First-principles data

rev-vdW-DF2 gives the Cl$_\text{Te}$ defect (site 2 of 4) in WSTe (space group Cm, no. 8) (25% Cl) a computed gap between filled and empty levels of 0.000 eV. hybrid DFT (HSE06) gives Pd5Zn6 (space group C2/m) a computed band gap of 0.00 eV. DFT (r2SCAN) predicts that Sc$_3$S$_2$(0001) (space group R$\bar{3}$c, no. 167) (5.8 Å film) has a surface energy of 1.25 J/m². DFT (r2SCAN) predicts that the N$_\text{S}$ defect in famatinite (Cu$_3$SbS$_4$) (25% N) has a density of states within about 0.4 eV of the Fermi level of 0.502 states/eV per atom. DFT-PBEsol predicts that Pt$_2$Al(100) (space group Pnma, no. 62) (8.1 Å film) has a density of states within about 0.2 eV of the Fermi level of 0.460 states/eV per atom. hybrid DFT (HSE06) gives Al$_2$WO$_6$ (space group P$\bar{3}$1m, no. 162) a volume of 9.3 Å³ per atom. DFT-PBEsol predicts that the In$_\text{Al}$ defect in Ga$_3$AlNP$_3$ (space group Pmm2, no. 25) (1 in 4) has a computed widest gap near the Fermi level of 0.627 eV and a computed gap between filled and empty levels of 0.627 eV. DFT-PBEsol gives CdSiN2 (space group Pna21) a computed smallest direct gap of 2.155 eV. r2SCAN+SOC gives a neutral C-on-N antisite (site 1 of 2) in Zr8Ge2C3N3 (space group P-3m1) (48-atom cell) a density of states within about 0.4 eV of the Fermi level of 0.280 states/eV per atom. PET-OMAD-S (machine-learned potential) gives ordered Hf$_{0.5}$Ti$_{0.5}$WO$_4$ (space group Imm2, no. 44) a bulk modulus of 243 GPa. hybrid DFT (HSE06) predicts that Mn$_3$Ge (space group Pm$\bar{3}$m, no. 221) has a net moment of 2.36 μB per atom. In experiments on Mn3Ge (D0_22, I4/mmm), the saturation moment per atom is 0.23 μB (298 K, composition Mn3.4Ge). HSE12 gives a film, in (111) orientation, of Y$_2$Ni$_6$B (about 9 Å thick (on the ordered crystal's own axes)) a work function of 3.66 eV. DFT (r2SCAN) gives Au$_3$Ag(11$\bar{2}$0) (space group P$\bar{6}$m2, no. 187) (7.1 Å film) a mean distance to the nearest neighbour of 2.770 Å, a distance between the film's outermost nuclei of 5.715 Å and a shortest distance between two atoms of 2.743 Å. DFT (r2SCAN) gives a neutral Al vacancy (site 2 of 2) in TiRu4Al3 (space group I4/mmm) (32-atom cell) a mean outward shift of the defect site's first shell of neighbours of -0.066 Å and a largest shift of a host atom of 0.098 Å. r2SCAN+D3(BJ) predicts that LaY$_4$Se$_5$(11$\bar{2}$0) (space group R$\bar{3}$m, no. 166) (4.0 Å film) has a work function of 2.89 eV. DFT-PBEsol gives the Al$_\text{Si}$ defect (site 1 of 3) in Zr$_2$Co$_3$Si$_5$ (space group C2/c, no. 15) (1 in 20) a density of states within about 0.4 eV of the Fermi level of 0.392 states/eV per atom, a spin polarisation near the Fermi level of -1.18 %, a net spin moment of the cell of 0.956 μB and a largest spin moment on one atom of 0.285 μB. DFT (r2SCAN) gives YBi$_5$Sc$_2$O$_{12}$ (space group P1, no. 1) a mean distance from Bi to its 6 nearest neighbours of 2.424 Å. MACE-MPA-0+D3(BJ) (machine-learned potential) gives MgCd$_3$Zn$_2$S$_6$(10$\bar{1}$0) (space group P31m, no. 157) (6.0 Å film) a surface energy of 0.54 J/m². DFT-PBEsol predicts that the Sc$_\text{Ca}$ defect in ordered Sr$_{0.5}$Ca$_{0.5}$RhGe (space group P4mm, no. 99) (1 in 4) has a substitution energy of -0.11 eV. DFT-PBEsol predicts that the (100) surface of Ta5W (space group Cmmm) (13.8 Å film) has a computed band gap of 0.00 eV. TASK predicts that the neutral v$_\text{Ca}$ defect in Ca$_2$NH (space group Fd$\bar{3}$m, no. 227) (32-atom cell) has a computed widest gap near the Fermi level of 2.334 eV and a computed gap between filled and empty levels of 0.404 eV. DFT (r2SCAN) predicts that the (110) surface of Co5GeSi4 (space group P4/m) (9.1 Å film) has a mean distance to the nearest neighbour of 2.271 Å, a distance between the film's outermost nuclei of 7.944 Å and a shortest distance between two atoms of 2.206 Å. SevenNet-0+D3(BJ) (machine-learned potential) predicts that TeSeF (space group P$\bar{1}$, no. 2) (remark: doubtful: it relaxed to a cell whose proportions differ from the given one's by over 8%) has a volume of 21.3 Å³ per atom. r2SCAN0 gives ordered Mg$_{0.125}$Cd$_{0.375}$Zn$_{0.5}$O (space group Pm, no. 6) a computed widest gap near the Fermi level of 2.916 eV and a computed gap between filled and empty levels of 2.916 eV. HISS gives VNbO$_4$(001) (space group I4$_1$/a, no. 88) (10.1 Å film) a largest spin moment on one atom of 1.671 μB. mBEEF predicts that the Zr$_\text{Ta}$ defect (site 2 of 2) in SrTa$_4$O$_{11}$ (space group P6$_3$22, no. 182) (1 in 8) has a net spin moment of the cell of 1.001 μB and a largest spin moment on one atom of 0.407 μB. SOGGA gives Sc$_3$Ru$_2$Al(110) (space group P4/mmm, no. 123) (4.6 Å film) a work function of 4.01 eV. vdW-DF-cx predicts that a film, in (010) orientation, of Ir$_2$Pt (about 12 Å thick, with Co for the outermost Ir) has a density of states within about 0.2 eV of the Fermi level of 1.458 states/eV per atom, a spin polarisation near the Fermi level of -7.08 % and a largest spin moment on one atom of 1.619 μB. PET-OMAD-S (machine-learned potential) gives the Sb$_\text{Sn}$ defect in IrSn$_2$ (space group Fm$\bar{3}$m, no. 225) (1 in 16) a substitution energy of 0.17 eV. DFT (r2SCAN) predicts that a neutral Si vacancy in BaCuSi (space group P4/nmm) (24-atom cell, from the pure elements) has a defect formation energy of 1.25 eV. DFT (r2SCAN) gives a neutral sodium vacancy (site 2 of 2) in Na2InBiI6 (space group R3) (40-atom simulation cell) a mean outward shift of the defect site's first shell of neighbours of 0.095 Å and a largest shift of a host atom of 0.253 Å. DFT-PBEsol predicts that YScCTe(11$\bar{2}$0) (space group P6$_3$mc, no. 186) (7.3 Å film) has an ionization potential of 4.03 eV.